formula; space group; system; functional; remark; result
orthorhombic Nb4MnFe5Al2; Amm2, no. 38; -; DFT (r2SCAN); -; "average DOS within approximately ±0.4 eV of the Fermi level 0.710 states/eV per atom; spin polarization near EF 40.16 %; G_Hill 110.3 GPa; isotropic Young's modulus in the Voigt–Reuss–Hill (VRH) scheme 274.8 GPa; largest local magnetic moment (spin contribution) 2.167 μ_B; mixing enthalpy with respect to P63/mmc Nb2Mn3Al and P63/mmc Nb2Fe3Al -13.26 meV per atom"
tetragonal SrLaAs2O8; I-4, no. 82; Si_As center (site 1 of 2), 1 in every 4 substituted; SCAN; -; average DOS within approximately ±0.4 eV of the Fermi level 0.730 states/eV per atom
Mg10LaPd2; P-1; neutral Mg-on-Pd antisite, 26-atom cell; GAM; -; average DOS within approximately ±0.4 eV of the Fermi level 0.668 states/eV per atom
tetragonal MgCo2B2; I4/mmm, no. 139; Li_Mg center, 1 in every 5 substituted; DFT (r2SCAN); -; average DOS within approximately ±0.4 eV of the Fermi level 0.416 states/eV per atom
rhombohedral V2Nb3Ta2C7; R3m, no. 160; N_C center (site 5 of 7), x_N = 4.76%; hybrid DFT (HSE06); -; average DOS within approximately ±0.4 eV of the Fermi level 0.318 states/eV per atom
tetragonal ordered Hf0.5Zr2.5Ru2; P4/mmm, no. 123; -; TPSS; -; average DOS within approximately ±0.4 eV of the Fermi level 0.598 states/eV per atom
monoclinic W5Si3; C2/c, no. 15; -; MS-B86bl; -; average DOS within approximately ±0.4 eV of the Fermi level 0.582 states/eV per atom
HfZrMoIr; F-43m; neutral Mo-on-Hf antisite, 32-atom cell; DFT (r2SCAN); -; average DOS within approximately ±0.4 eV of the Fermi level 0.676 states/eV per atom
NbMo2Se2Te4; P3m1; Sb substituting for Te (site 3 of 4), 1 in 16; rVV10; doubtful: the cells may differ in a second way, such as a distortion that only some of them made, so their differences needn't come from the stated change; average DOS within approximately ±0.4 eV of the Fermi level 0.583 states/eV per atom
trigonal Ta4Nb4CN3; P3m1, no. 156; -; hybrid DFT (HSE06); -; average DOS within approximately ±0.4 eV of the Fermi level 0.340 states/eV per atom
NbWIr2; Pmmm; neutral W vacancy, 32-atom cell; r²SCAN+SOC; -; average DOS within approximately ±0.4 eV of the Fermi level 0.739 states/eV per atom
hexagonal Ta4AuC3; P6_3/mmc, no. 194; B_C center (site 2 of 2), x_B = 5.56%; hybrid DFT (HSE06); -; average DOS within approximately ±0.4 eV of the Fermi level 0.315 states/eV per atom
tetragonal Zr5BN4; I4/m, no. 87; Ta_Zr center (next to 1 B and 5 N), 1 in every 15 substituted; r²SCAN+D3(BJ)-ATM; -; average DOS within approximately ±0.4 eV of the Fermi level 0.281 states/eV per atom
rhombohedral Nb7Ir6; R-3m, no. 166; -; hybrid DFT (HSE06); -; average DOS within approximately ±0.4 eV of the Fermi level 0.670 states/eV per atom
TiAg2Cu3Al4; Cm; neutral Ag vacancy (11-fold site), 30-atom cell; hybrid DFT (HSE06); -; average DOS within approximately ±0.4 eV of the Fermi level 0.386 states/eV per atom
TiPdGe; P-62m; Ag substituting for Ge (next to 6 Pd and 3 Ti), 1 in 9; MS2; doubtful: the average over energy may be far from the value at the Fermi level itself, and can even change the other way; average DOS within approximately ±0.4 eV of the Fermi level 0.640 states/eV per atom